First-principles data

Within DFT-r2SCAN, the (44-83) twin boundary in WC-type TaN (remark: a lower structure may exist) is found to have a radius of the largest interstitial hole, to the nearest nucleus of 2.28 Å.